First-principles data

At the r²SCAN+rVV10 level, TeSe [P1] shows a modulus of rigidity (G) of 14 GPa and a Young modulus of 35 GPa.
According to DFT-r2SCAN, Al$_2$GeO$_5$ [C2/c] (temperature: 300) has a r2SCAN BTE lattice thermal conductivity along c at 300 K of 15.79 W m-1 K-1.